When Ir1 O4 W1 [Pmmm] is calculated with PBE, the V/N is 11.3 Å³/atom.

When ordered In0.5Ga0.5N [P4/mmm] (pressure: 10 GPa) is calculated with PBEsol, the volumetric change is -4.554 %.

We ran PBE on Mn3 Pt1 [Pm-3m] (remark: not the ground state; doubtful) and found that its mean Fermi velocity ⟨vF⟩ is 3.622 10⁵ m/s.

We ran PBE on GaB2AsSb2 [P3m1] and found that its D(E) averaged from about 0.2 eV below to about 0.2 eV above EF is 0.168 states/eV per atom.

When Br1 Mg2 Sb1 [R3m] is calculated with SevenNet-0+D3(BJ) (machine-learned potential) (remark: doubtful: it relaxed to a cell whose proportions differ from the given one's by over 8%), the V/N is 31.0 Å³/atom.

We ran GFN1-xTB (tight binding) on h-BN [P63/mmc] (-3% biaxial strain in the (0001) plane) (remark: doubtful) and found that its hole effective mass (harmonic mean over directions) is 1.180 m₀.

Experiment gives unstrained PbTe (rocksalt, Fm-3m) a smallest direct gap of 0.32 eV (300 K, direct). When altaite (PbTe) ((111) in-plane biaxial strain of +0.8%) is calculated with GW (G0W0@PBE), the calculated lowest direct bandgap is 0.889 eV.

We ran PBE+D3(BJ) on ordered WS1.75Te0.25 [Cm] (+0.8% [100] uniaxial strain) and found that its calculated electronic band gap is 0.90 eV.

In experiments on GeSe (Pnma), the formation enthalpy is -50.3 kJ/mol (298.15 K). We ran r2SCAN on rock-salt GeSe [Fm-3m] and found that its heat of formation is -0.14 eV atom⁻¹.

When LiCuO2 [C2/m] is calculated with MACE-MPA-0 (machine-learned potential), the V/N is 9.9 Å³/atom.

When Hf1 Mo1 Nb1 Se6 [P3m1] is calculated with rev-vdW-DF2, the heat of formation is -0.83 eV atom⁻¹.

When ordered Na0.5Li0.5TaO3 [R3] is calculated with PBE, the density is 6.932 g/cm³, the average nearest-neighbor distance ⟨dNN⟩ is 2.001 angstrom, the lattice parameter along the a axis is 5.398 angstrom, the cell parameter along the c axis is 13.89 angstrom and the average Na-site bond length (12 nearest neighbors) is 2.786 angstrom.